First-principles data

- the Σ13 (001) twist grain boundary in fcc Rh: RPBE (remark: the same calculation in r2SCAN missed its lab check) GB energy 1.086 J/m2
- gas-phase dissociation AlMe2(vinyl)⁻ → AlMe(vinyl) + CH3⁻: ωB97M-V//ωB97X-D3(BJ) (remark: not checked against measurements; the ion is at best metastable) D(0 K) 3.52 eV
- single Rh atom on unsupported pristine trigonal-prismatic (1H) monolayer MoS2 at 6% equibiaxial tensile strain, in its adsorbed configuration: r2SCAN+rVV10 Bader charge on the Rh atom 0.22 e, Hirshfeld magnetic moment of Rh 0.27 μ_B, total magnetisation 1 μ_B, distance of closest approach between Rh and S atoms 2.26 Å, distance of closest approach between Rh and Mo atoms 2.61 Å
- gas-phase reaction In(thd)3 → In(thd)2 + thd, thd: 2,2,6,6-tetramethyl-3,5-heptanedionato: ωB97M(2)//PBE0-D3(BJ) (remark: not checked against measurements) bond dissociation enthalpy at 298 K 399.4 kJ/mol
- the aqueous reaction Si(OH)(NH2)2(NHSiH3) + H2O → SiH3(NH2) + Si(OH)2(NH2)2, undissociated molecules at 1 mol/L in pure water, no explicit solvent: r2SCAN-D4/SMD//B3LYP-D4 (remark: checked against only a few measurements) free-energy change ΔG from reactants to products at 25 °C -42.0 kJ/mol
- rutile TiO2 in P42/mnm, Ag on Ti's site, net spin 1 μB at charge -2 and 0 μB at charge -3: r²SCAN (remark: depends on the cell's size; the host also self-traps holes; from an extrapolated curve; such barriers missed their lab check, and real ones can be far lower) classical thermal barrier for hole capture from the 1D configuration-coordinate model, starting charge state -3 0.14 eV
- bare Ru(0001), surface Ru atom (bonded to 9 Ru, and to 2 C of the adsorbate; level with the adsorbate-free surface's top heavy atom; one of 2 alike) beside the adsorbed product of the step Ru(EtCp)2 → C14H17Ru* + H* (Ru(EtCp)2 dissociates at a C-H bond of an ethyl's CH3), coverage 0.99 per nm²: r2SCAN+rVV10 (remark: the product may have lower forms) smallest bonded Ru–Ru distance 2.58 Å, max. Ru-Ru bond distance 2.77 Å, shortest Ru–C bond length to the adsorbate 2.37 Å, length of the longest ruthenium–carbon bond to the adsorbed species 2.62 Å
- InAl7N8 in Cm, Co on Al's site, an ordered alloy, on the 4b site with 4 N neighbours at a mean 1.89 Å: HSE (remark: this method missed its lab check on levels) emission bandwidth at room temperature for electron capture by a center of charge 0 0.55 eV
- amorphous oxide with a metal composition of In:Ga:Zn = 3:1:1, In atom (neighbours O at 2.03, 2.03, 2.14, 2.23 and 2.23 Å; nearest metal Ga at 3.05 Å; 2.49 Å from the defect) at an O vacancy (charge +2; the missing O was bonded to 2 In and 2 Zn; nearest metals Zn at 2.2 Å, In at 2.4 Å, In at 2.5 Å, Zn at 2.7 Å and Ga at 3.4 Å): r²SCAN (remark: such values missed their lab check, which had only other elements; a learned potential made the glass) nuclear quadrupole interaction constant C_Q(¹¹⁵In) -307 MHz, electric field gradient asymmetry parameter 0.23
- bare WC(0001), ending in W: PBEsol ΔSCF on r2SCAN+rVV10 geometries (remark: its lab check passed, but had no case like this; its calibration, in a metal, may not carry over) BE(W 4f7/2, bulk interior) rel. to EF, calibrated to one expt. line 31.34 eV
- clean Si(001)-2×1, gain peak (mostly the scissor of BH2 bonded to Si) in the infrared difference spectrum (after less before, reacting groups only, field normal to the surface, 20 cm-1 line width) of the step BH3(g) → BH2* + H* (at the two atoms of one dimer (bare Si and bare Si)), 2.4 nm² cell: r2SCAN+rVV10 (remark: not checked against measurements; this method's intensities are noisy on Si and Ge, and weak ones by twofold or more; the product may have lower forms) increase in infrared intensity per cell (equivalent single line of the same height) 15 km/mol
- Cl on O's site in amorphous Ga-Zn oxide (Ga:Zn = 1:5), mean over sites: HSE06 (relaxed in HSE06) (remark: a learned potential made the glass; not checked against measurements) energy change on filling the oxygen vacancy from ½Cl2 (charge 0 before and +1 after, Fermi level at the conduction band edge, negative if favourable) -1.45 eV, energy change on filling the oxygen vacancy from ½Cl2 (charge +2 before and +1 after, Fermi level at the conduction band edge, negative if favourable) -2.45 eV